Computed values

DFT-r2SCAN gives titanium aluminum arsenide (Ti6AlAs2) (P-62m) a λ_dip (reflectance) of 550 nm and a reflectance at the dip minimum of 41 %.

DFT-r2SCAN predicts that the 193Ir Mössbauer spectrum of MgCoIr (Imma) has an Ir isomer shift relative to Ir metal of 1.25 mm/s.

DFT-r2SCAN predicts that scandium cobalt aluminum silicide (Sc3CoAl3Si2) (P-62m) has an unscreened Drude ħω_p of 2.89 eV, a lowest unscreened intraband plasma energy over electric-field directions of 2.80 eV, a position of the lowest plasmon resonance of 16.31 eV, a solar-weighted absorptance of an optically thick sample of 49 %, a T_vis of a 10 nm film of 20 % and a hyperbolic window width of 0.00 eV.

DFT-r2SCAN gives Ni4CaGeP2 (P4/mmm) an ε″ (interband, 3 eV) of 9.4 and an ε″ (interband, 5 eV) of 7.2.

r2SCAN + SOC predicts that the Ni-Cu compound Ni4Cu (I4/m) has a MAE density of 0.32 MJ/m³, a MCA energy of 0.027 meV per magnetic atom, a μ₀H_a of 1.4 T, a magnetic hardness parameter κ of 1.10, an upper bound on (BH)_max of 67 kJ/m³ and a spin magnetization of 0.58 T.

r2SCAN+rVV10 gives Po3Br (P-1) a Fermi-level density of states g(E_F) in the presence of SOC of 0.11 per eV per atom.

r2SCAN+rVV10 gives Tl2Po5 (C2/m) a density of electronic states at ε_F of 0.40 per eV per atom.

r2SCAN+rVV10 predicts that barium indium phosphide (Ba4InP4) (P42/nmc) has an interband ε_2 averaged over 800–2500 nm of 3.2.

DFT-r2SCAN predicts that the Ba-Ag-Ga compound BaAg3Ga2 (C2/m) has an ε″ (interband, 3 eV) of 6.7 and an ε″ (interband, 5 eV) of 5.8.

r2SCAN+rVV10 predicts that AgCeH2Br8 (P-1) has a hole effective mass at 2° from the b axis of 1.3 m0, a hole effective mass at 18° from [10−1] of 4.1 m0 and a hole effective mass at 18° from [101] of 24 m0.

DFT-r2SCAN predicts that Hf2Zr3Co2 (C2/m) has an elastic constant C11 of 173 GPa, an elastic constant C12 of 68.7 GPa, an elastic constant C13 of 86.5 GPa, an elastic constant C22 of 181 GPa, an elastic constant C23 of 73.8 GPa and an elastic constant C33 of 183 GPa.

DFT-HSE06 gives lead chromium fluoride (Pb2CrF6) (P-1) a calculated bandgap energy of 3.76 eV.

r2SCAN+rVV10 gives La8As3P3N (R-3m) a net spin moment of 0.09 μB/atom.

DFT-r2SCAN gives W3Rh2Ir3 (Immm) a W–Rh nearest-neighbor distance of 2.68 Å, a W–Ir nearest-neighbor distance of 2.72 Å and a distance between nearest iridium atoms of 2.73 Å.

DFT-r2SCAN gives lithium samarium antimonide (Li3SmSb2) (P-3m1) a real permittivity ε′ at 633 nm of 10 and an imaginary part of the relative permittivity at 633 nm of 14.

DFT-r2SCAN predicts that yttrium iron cobalt phosphide (Y2Fe6Co6P7) (P-6) has an average QTAIM atomic volume of Y of 13.0 Å³, an average QTAIM atomic volume of Fe of 10.3 Å³, an average QTAIM atomic volume of Co of 10.6 Å³ and an average QTAIM atomic volume of P of 14.3 Å³.